First-principles data

A (100) slab of ordered Ta0.25Nb0.75N in #44 (5.9 Å film) was studied in DFT-PBEsol, where its calculated bandgap energy equals 0.00 eV.

Within DFT-HSE06, a two-dimensional crystal of ordered W0.5Mo0.5Te2 in #59 (1 layer) is found to have a calculated bandgap energy of 1.58 eV.

A slab cut parallel to the (0001) plane of Hf3Sc (about 10 Å thick, with Ta for the outermost Hf) was studied in DFT-PBE, where its calculated bandgap energy equals 0.00 eV.

A (100) slab of CoFe2Mn2 in #12 (11.5 Å film) was studied in DFT-r2SCAN, where its calculated bandgap energy equals 0.00 eV.

A two-dimensional crystal of Sn2VS2Se4 in #12 (1 layer) was studied in MS2, where its calculated bandgap energy equals 0.00 eV.

A slab cut parallel to the (100) plane of SnPd (about 9 Å thick, with Ge for the outermost Sn) was studied in PW91, where its calculated bandgap energy equals 0.00 eV.

A (001) slab of SC16 gallium arsenide in #205 (10.6 Å film) was studied in SCAN, where its calculated bandgap energy equals 0.80 eV. Measurements on bulk GaAs (phase not stated) find a band gap of 1.43 eV (E0 gap).

chalcopyrite silver aluminum sulfide was studied in DFT-PBEsol, where its calculated bandgap energy equals 1.79 eV. Experiment gives it a band gap of 3.13 eV (chalcopyrite).